{"compound": "GaAlN2", "space_group": "#31", "system": "+3% (100) biaxial strain", "method": "GLLB-SC", "computed smallest direct gap [eV]": 3.887}
{"compound": "Bi3SbTe6", "space_group": "Pm", "method": "DFT-LDA", "remark": "doubtful: the gap is so narrow that the bands may be crossed or inverted", "computed smallest direct gap [eV]": 0.088}